B2GP-PLYP-D3(BJ)//ωB97X-D3(BJ) predicts that the gas-phase dissociative ionization e⁻ + NbF5(NCMe) → NbF5⁺ + MeCN + 2 e⁻ (NCMe: acetonitrile) (remark: not checked against measurements) has a thermodynamic energy threshold E$_{thr}$ at 0 K of 14.14 eV.
HSE06 gives Br migration by the interstitial mechanism in rhombohedral LaAlO3 (R-3c) (path: the lowest for long-range travel, charge +1) (remark: rough, as the host's stress is far from linear; a rival form or path lies close; an unconfirmed saddle; depends on the cell's size; not checked against measurements) a migration volume (positive if pressure raises the barrier) of -0.3 Å3, a dE_m/dε for in-plane biaxial strain, (001) plane (ε > 0 in tension) of 202 meV/%, a minimum strain derivative of the migration barrier over orientations, uniaxial stress along [100] (tensile strain positive) of -16 meV/% and a maximum strain derivative of the migration barrier over orientations, uniaxial stress along [100] (tensile strain positive) of 79 meV/%.
PBEsol gives diffusion of the Ag$_{Zr}$-V$_{Zr}$ complex in rock-salt ZrN (Fm$\bar{3}$m) (path: the lowest for long-range travel) (remark: a rival form or path lies close; it may have changed its form; not checked against measurements) a lowest migration barrier over all orientations under -2% biaxial strain in the (001) plane of 3.755 eV and a migration energy at -1% strain under uniaxial stress along [100], most favorable orientation of 3.527 eV.
HSE06 predicts that interstitial H near the interface of Al2O3 on As-terminated GaAs(001) (3.5 Å into the amorphous Al2O3 from interface 2, the lower As-terminated (001) face of GaAs against Al2O3, bonded to 1 O at charge +1, bonded to 1 Al at charge -1, Fermi level at the VBM of GaAs, against H2 molecules) (remark: one site in one model; not checked against measurements) has a defect formation energy in charge state +1 of 0.75 eV.
r2SCAN ΔSCF on r2SCAN+rVV10 geometries gives an O atom (in CH3O; bonded to C, and to In of the surface) of the adsorbed product of the step MeOH → OMe* + H* (MeOH dissociates at a bond to H) on clean InP(110) surface (θ = 0.68 nm⁻²) (remark: its lab check passed, but had no case like this; the product may have lower forms) an O 1s core ionization energy (relative to the vacuum level of the surface with no adsorbate, calibrated using one experimental peak) of 534.54 eV.
PBEsol on HSE06 geometries predicts that the model's 18 Hf atoms bonded to six O in the amorphous HfO2 in a stack of HfO2/SiO2 on Si0.5Ge0.5(001) strained to Si (remark: atoms' shifts narrowly missed their lab check; one small model of the interface; the alloy is an ordered stand-in; the frozen core made Hf's shifts 21% too large in test molecules) has a mean initial-state Hf 4f core-level shift (CLS), referenced to the average BE inside the a-HfO$_{2}$ of -0.04 eV, a min ΔE$_{B}$(Hf 4f, initial state) relative to the amorphous HfO$_{2}$ interior mean of -0.41 eV and a maximum Hf 4f binding-energy shift in the initial-state approximation, referenced to the mean in the amorphous HfO$_{2}$ interior of 0.23 eV.
HSE06 gives a Pd dopant on a Ta site in LiNbO3-type LiTaO$_{3}$ (remark: less sure for a partly filled d or f shell; an unsure finite-size correction; a charge may not be stable; the host's gap is unsure) an E(4−/5−) - E$_{VBM}$ of 4.88 eV and an E$_{CBM}$ - E(4−/5−) of 0.55 eV.
r2SCAN+rVV10 predicts that the removal of one surface atom as SrF2(g) on tetragonal SrTiO$_{3}$(001) (TiO$_{2}$ termination), clean at the outset, carrying 2.5 adsorbed HF per nm² (surface area of 1.21 nm² per cell) (remark: not checked against measurements; a rebuilt layer, which a real surface needn't reach; an upper bound) has a minimum removal energy over the sites sampled, any ligands coming from the surface of 5.18 eV.